Computed values

compound, space group, case, functional, remark, result
CaB2C2, I4/mcm, B vacancy, hybrid DFT (HSE06), further charges may be stable, ε(+3/+1) − E_v 0.41 eV; E_c − ε(+3/+1) 0.58 eV; ε(+1/0) − E_v 0.97 eV; E_c − ε(+1/0) 0.03 eV
Ba2HfTiO6, "P4mm, no. 99", iron on the hafnium site, r2SCAN with HSE06 band edges, -, ε(+1/0) − E_v 1.31 eV; ε(0/-1) − E_v 1.38 eV; E_c − ε(0/-1) 2.68 eV
t-tellurium, -, substitutional iodine atom, hybrid DFT (HSE06), further charges may be stable, ε(+1/0) − E_v 0.60 eV; E_c − ε(+1/0) 0.00 eV
alpha-titanium nitride bromide, "Pmmn, no. 59", aluminum on the titanium site, r2SCAN+rVV10 with HSE06 band edges, -, ε(+3/-1) − E_v 0.45 eV; E_c − ε(+3/-1) 1.15 eV